r2SCAN with independent particles and HSE06's gap, where absorption reaches 1 per μm gives alpha-AgAlO₂ (gap: HSE06, wavelength: 532, thickness: 500) (remark: by direct transitions alone, 1.35 eV above the indirect gap) a photon energy at α = 1 × 10⁴ cm⁻¹ of 4.16 eV.

r2SCAN+rVV10 with independent particles and HSE06's gap, where absorption reaches 1 per μm gives ordered K₀.₅Li₀.₅BeF₃ (I4) (gap: HSE06, wavelength: 589, thickness: 500) (remark: 0.37 eV above the gap) a photon energy at α = 1 × 10⁴ cm⁻¹ of 9.29 eV.